Simulation summary

r2SCAN+rVV10 gives a slab model of the orthorhombic Pca21 HfO2 (111) surface (free-standing, 8 cation layers) (polar axis c, with 4 × (O replaced by 2 F) on each face per 45 Å² cell) (remark: not checked against measurements) a change from the bulk in the spacing between cation layers 1 and 2 (counted from the polarization's positive face) of 8.3 %, a change from the bulk in the spacing between cation layers 2 and 3 (counted from the polarization's positive face) of 0.1 %, a change from the bulk in the spacing between cation layers 3 and 4 (counted from the polarization's positive face) of 0.5 %, a change from the bulk in the spacing between cation layers 4 and 5 (counted from the polarization's positive face) of 0.6 %, a change from the bulk in the spacing between cation layers 5 and 6 (counted from the polarization's positive face) of 0.5 % and a change from the bulk in the spacing between cation layers 6 and 7 (counted from the polarization's positive face) of -0.2 %.
r2SCAN+rVV10 predicts that a free-standing (111) film of 5 cation layers cut from monoclinic (P21/c) Hf0.5Zr0.5O2 (Hf and Zr in alternate planes, with 1 × (O replaced by 2 Cl) on each face per 49 Å² cell) (remark: not checked against measurements) has a change from the bulk in the spacing between cation layers 1 and 2 (counted from the surface, mean of both faces) of 0.1 % and a change from the bulk in the spacing between cation layers 2 and 3 (counted from the surface, mean of both faces) of -0.1 %.
r2SCAN+rVV10 predicts that a freestanding (-101)-oriented monoclinic ZrO2 (P21/c) thin film with a thickness of 8 cation layers (2×1 cell, bare) (remark: this method missed its lab check) has a change from the bulk in the spacing between cation layers 1 and 2 (counted from the surface, mean of both faces) of -12.3 %, a change from the bulk in the spacing between cation layers 2 and 3 (counted from the surface, mean of both faces) of -5.8 %, a change from the bulk in the spacing between cation layers 3 and 4 (counted from the surface, mean of both faces) of 1.2 % and a change from the bulk in the spacing between cation layers 4 and 5 (counted from the surface, mean of both faces) of -3.5 %.